Calculated properties

- Ag4SiO4 (silver orthosilicate) [P42/n]: HSEsol calculated Eg 1.97 eV
- SnTi3Y4O14 [R-3m]: an independent-particle absorption spectrum (r2SCAN, shifted to HSE06's gap) calculated absorption onset relative to the band gap 0.02 eV, birefringence at 589 nm 0.050, n(589 nm) 2.16